We ran r2SCAN ΔSCF on r2SCAN+rVV10 geometries on a surface Hf atom (bonded to 6 O, and to N of the adsorbate; 1.0 Å below the adsorbate-free surface's top heavy atom) beside the adsorbed product of the step O-H* + Sn(NMe2)4 → O-Sn(NMe2)3* + HNMe2 on hydroxylated (001) face of monoclinic-phase HfO2 bearing 7.6 bridging OH groups per square nanometer (at a coverage of 0.95/nm²) (remark: its lab check passed, but had no case like this; its calibration, in a metal, may not carry over; the product may have lower forms; less sure for a transition metal in a compound) and found that its core-level Hf 4f7/2 binding energy (from the vacuum level of the adsorbate-free surface, calibrated to one measured line) is 21.33 eV.